Calculated properties

## Ag2CdGeS3Te (space group Pc)
r²SCAN results
formation energy: -0.36 eV per atom

## Ti4C3O (space group Cmmm)
BLYP results
density of states within about 0.2 eV of the Fermi level: 0.336 states/eV per atom

## Ta7Ni (space group Pm-3)
r²SCAN results
density: 15.79 g/cm³
mean distance to the nearest neighbour: 2.653 Å
lattice constant a: 5.185 Å
mean distance from the Ni site to its 12 nearest neighbours: 2.894 Å

## BaMnSb2O8 (space group C2/m), spins 120° spiral
PBEsol results
theoretical band gap: 0.73 eV

## NaGaCl3Br (space group Cm), -3.6% uniaxial strain along [010]
GW (G0W0 from HSE06) results
theoretical band gap: 7.19 eV

## C4O2S4 (space group P21/c), at 0.5 GPa
HSE06+D3 results
mean electron effective mass: 1.95 electron masses

## BaZn2Si (space group R3m)
vdW-DF2 results
remark: doubtful: it includes the strain energy of another functional's geometry
formation energy: -0.14 eV per atom

## TaTi3C2Ge2 (space group Pmm2), +1.6% uniaxial strain along [001], other dimensions held
r²SCAN results
mean distance to the nearest neighbour: 2.323 Å
shortest distance from Ta to its first shell of neighbours: 2.235 Å
longest distance from Ta to its first shell of neighbours: 2.235 Å

## RuAgF6 (space group P-31c), at 10 GPa
LDA results
largest spin moment on one atom: 1.814 μB

## zeta′-Au5Sn, +4.5% shear strain between [0001] and [1-100]
PBEsol results
remark: doubtful
energy relative to the unstrained cell: 3.942 meV/atom

## CSe2 (space group Pa-3), at 6 GPa
vdW-DF2 results
hole mass (harmonic mean over directions): 0.726 m_e

## MoCo2NiSi5 (space group Cm), +1% uniaxial strain along [001], other dimensions held
GFN1-xTB (tight binding) results
energy relative to the unstrained cell: 0.739 meV/atom
uniaxial stress, positive in tension: 1.334 GPa

## IrInS4 (space group P2/m)
PET-MAD-S 1.6 (machine-learned potential) results
bulk modulus: 59 GPa

## SnZnSSe (space group P6_3mc)
MACE-MPA-0 (machine-learned potential) results
formation energy: -0.48 eV per atom

## NbMoRuNi (space group F-43m)
PET-OMat-S (machine-learned potential) results
remark: without LO-TO splitting
highest zone-center phonon frequency: 201 cm⁻¹

## SiGe5O12 (space group Cm), at 3 GPa
PBEsol results
volume: 13.3 Å³ per atom

## SiAs2O7 (space group P6_3/m)
PBEsol results
mean electron effective mass: 0.56 electron masses

## MgTaAu6 (space group P4/mmm), +2.4% biaxial strain in the (100) plane
HSE06 results
theoretical band gap: 0.00 eV

## PdNiSn (space group P-62m)
AM05 results
remark: doubtful
density of states within about 0.2 eV of the Fermi level: 0.381 states/eV per atom

## CaMg2CdTe3Se (space group Cmcm)
PET-OMat-S (machine-learned potential) results
shear modulus (Hill average): 25.24 GPa
Young's modulus (Hill average): 63.78 GPa
highest zone-centre vibration of the computed cell: 247.0 cm⁻¹
energy relative to the Immm order: 0.619 meV/atom
Poisson's ratio (Hill average): 0.263
longitudinal speed of sound in a polycrystal: 3.966 km/s

## Al2SeSCl2 (space group Pm)
QSGW results
theoretical band gap: 6.26 eV

## Ni5TlAs (space group P4/mmm)
LAK results
density of states within about 0.2 eV of the Fermi level: 0.253 states/eV per atom

## PbHg2STe2 (space group Imm2)
mBEEF results
remark: doubtful: it includes the strain energy of another functional's geometry
formation energy: -0.23 eV per atom

## ZrW2Se8 (space group P-3m1)
r2SCAN+rVV10 results
theoretical band gap: 0.57 eV

## TlCrF6 (space group R-3), +1.5% biaxial strain in the (0001) plane
r2SCAN+rVV10 results
net magnetic moment: 0.38 μB per atom

## SnGeIn4Se8 (space group R3m)
r2SCAN-L results
density of states within about 0.4 eV of the Fermi level: 0.240 states/eV per atom

## HfTaZr2Ge2 (space group P4mm)
HSE06 results
density of states within about 0.2 eV of the Fermi level: 0.589 states/eV per atom
shear modulus (Hill average): 50.62 GPa
Young's modulus (Hill average): 135.6 GPa
elastic constant C11: 177.4 GPa
elastic constant C12: 127.5 GPa
elastic constant C13: 89.75 GPa

## LaZn2GeC (space group Cmcm), +0.8% biaxial strain in the (001) plane
r²SCAN results
volume: 17.7 Å³ per atom

## Ti2FePd9 (space group P4/mmm)
HSE06 results
formation energy: -0.65 eV per atom

## HgZnSSe (space group R3m), +3% biaxial strain in the (0001) plane
LDA results
remark: without LO-TO splitting
highest zone-center phonon frequency: 271 cm⁻¹

## VAu4 (space group C2/m), +2% biaxial strain in the (100) plane
r²SCAN results
lattice constant a: 9.167 Å
lattice constant b: 4.071 Å
lattice constant c: 6.354 Å
density: 16.15 g/cm³
mean distance to the nearest neighbour: 2.839 Å
shortest distance from V to its first shell of neighbours: 2.869 Å

## AgCd2AlSe4 (space group Cm)
mTASK results
remark: doubtful
hole mass (harmonic mean over directions): 0.714 m_e